Calculated properties

V-Mn-Fe compound V5MnFe4 [P4/mmm] by PBEsol (remark: without LO-TO splitting) => highest phonon wavenumber at q = 0 (without LO–TO splitting) 321 cm-1
InSnBi [Fddd] by PET-OMat-S (machine-learned potential) (remark: without LO-TO splitting) => highest phonon wavenumber at q = 0 (without LO–TO splitting) 91 cm-1
Mg3LuTe4 [Cmmm] by PET-OMat-S (machine-learned potential) (remark: without LO-TO splitting) => highest phonon wavenumber at q = 0 (without LO–TO splitting) 234 cm-1
CuVF6 [R-3] by WC (remark: without LO-TO splitting) => highest phonon wavenumber at q = 0 (without LO–TO splitting) 597 cm-1